Computed values

DFT-r2SCAN predicts that a neutral V_{Pd} center in cubic Ba₄Pd₃ (I4̄3d) (28-site supercell) has a mean outward shift of the defect site's first shell of neighbours of 0.083 Å and a largest shift of a host atom of 0.127 Å.
PET-OMat-S (machine-learned potential) gives a (001)-oriented orthorhombic NiScTi surface (Pnma) (11.0 Å thick film) a surface energy of 1.6 J/m2.
DFT-r2SCAN predicts that a neutral Mo_{Nb} center in tetragonal Mo₂NbW (P4/mmm) (32-site supercell) has a mean outward shift of the defect site's first shell of neighbours of -0.019 Å and a largest shift of a host atom of 0.019 Å.
DFT-HSE06 predicts that hexagonal CsIrS₂ (P6₃/mmc) (remark: doubtful: it includes the strain energy of another functional's geometry) has a formation energy of -0.8 eV/atom.
DFT-r2SCAN gives a thin (100)-oriented layer of PdPtZn₄ (~8 Å thick, indexed on the ordered crystal's axes, outermost Zn replaced by Mg) a density of states within about 0.2 eV of the Fermi level of 0.288 states/eV per atom.
r2SCAN+SOC predicts that PtNi3GeSi3 (R3) has a density of states within about 0.4 eV of the Fermi level of 0.367 states/eV per atom.
DFT-r2SCAN predicts that TaCoAl2 (P4/mmm) has a volume of 14 Å³/atom.
HISS gives cubic AuInScZn (F4̄3m) a density of states within about 0.4 eV of the Fermi level of 0.262 states/eV per atom.
r2SCAN-L predicts that Ca3STe2 (P-3m1) has a computed widest gap near the Fermi level of 1.643 eV and a computed gap between filled and empty levels of 1.643 eV.
DFT-PBEsol gives a (001)-oriented cubic N₂Sn surface (Pa3̄) (5.1 Å thick film) an electron affinity of 4.1 eV.
PET-OMat-S (machine-learned potential) gives a neutral Si-on-In antisite in Cr6InSi (Pm-3) (32-atom cell, from the pure elements) a formation energy of -3.1 eV.
mBEEF gives a (001)-oriented tetragonal CoNi₄ surface (I4/m) (5.2 Å thick film) a computed band gap of 0.0 eV.
optPBE-vdW predicts that the (010) surface of Sr2ScNbO6 (P21/c) (5.7 Å film) has an electron affinity of 2.2 eV.
rVV10 gives hexagonal GeNi₃Te₂ (P6₃/mmc) a formation energy of -0.2 eV/atom.
DFT-HSE06 predicts that the (110) surface of Pb2Sn2S3Se (P4mm) (14.7 Å film) has an electron affinity of 3.3 eV.
TPSS gives rhombohedral CSn (R3̄m) a density of states within about 0.4 eV of the Fermi level of 0.141 states/eV per atom.
HSE06+D3 predicts that a free-standing 2D crystal of orthorhombic FGaS (Pnnm) (layer count 3) has a computed smallest direct gap of 4.875 eV.
DFT-r2SCAN gives a Ta_{Os} center in rhombohedral Li₂NbO₆Os (R3̄) (1/4 substitution) (remark: not the ground state) a density of states within about 0.4 eV of the Fermi level of 0.093 states/eV per atom, a spin polarisation near the Fermi level of 73.66 %, a net spin moment of the cell of 8.987 μB and a largest spin moment on one atom of 1.331 μB.
PBEsol+DMFT predicts that a Re_{Mn} center in monoclinic Fe₄Mn₂Ni₅Pd (P2/m) (1/4 substitution) has a largest lasting moment of a d shell in the paramagnet of 3.393 μB and a largest instantaneous moment of a d shell of 3.585 μB.
MS-PBEl gives a (010)-oriented monoclinic AsNSr₂Zn surface (P2₁/m) (8.0 Å thick film) an electron affinity of 2.4 eV.
DFT-PBEsol predicts that the (11-20) surface of Zr2Nb2C3 (R-3m) (6.4 Å film) has a work function of 3.3 eV.
DFT-HSE06 predicts that a (101)-oriented tetragonal Rh₂W surface (I4₁/amd) (7.6 Å thick film) has a density of states within about 0.2 eV of the Fermi level of 0.538 states/eV per atom.
DFT-r2SCAN predicts that a Ge_{In} center in tetragonal AlCu₂InTe₄ (I4̄) (1/5 substitution) has a lattice constant a of 6.130 Å, a lattice constant c of 12.24 Å, a mean distance from the doped site to its 4 nearest neighbours of 2.773 Å and a change in volume per atom of -0.236 %.
DFT-HSE06 predicts that a (010)-oriented orthorhombic Ge₂La₃Ni₃ surface (Cmcm) (10.3 Å thick film) has a work function of 2.3 eV.
DFT-r2SCAN predicts that a neutral Pt-on-Sb antisite in Pt7Sb (Fm-3m) (32-atom cell, Pt-rich) has a formation energy of 0.3 eV.
HSE06+D3 gives a free-standing 2D crystal of trigonal Cl₃V (P3̄1m) (layer count 2) an electron affinity of 5.3 eV.
HSE12s gives Sn substituting for As (9-fold site) in HfMoAs (P31m) (1 in 9) a density of states within about 0.4 eV of the Fermi level of 0.392 states/eV per atom.
DFT-r2SCAN predicts that a (112̄0)-oriented trigonal BaIrO₆Sc surface (P312) (10.6 Å thick film) has a mean distance to the nearest neighbour of 1.980 Å, a distance between the film's outermost nuclei of 10.97 Å and a shortest distance between two atoms of 1.686 Å.
DFT-r2SCAN predicts that a Ti_{Ta} center in cubic FeTa₃ (Pm3̄n) (1/24 substitution) has a lattice constant a of 5.041 Å, a mean distance from the doped site to its 14 nearest neighbours of 2.923 Å and a change in volume per atom of -0.396 %.
DFT-r2SCAN gives a Si_{Sb} center (site 3 of 4) in tetragonal Ga₂In₅Sb₇ (I4̄m2) (1/14 substitution) a substitution energy of 1.2 eV.
r2SCAN+SOC gives the (110) surface of ThAu2In (Fm-3m) (12.5 Å film) (remark: doubtful: it includes the strain energy of another functional's geometry) a surface energy of 1.1 J/m2.
BLYP gives the (010) surface of NbPd2 (Immm) (11.7 Å film) a work function of 3.8 eV.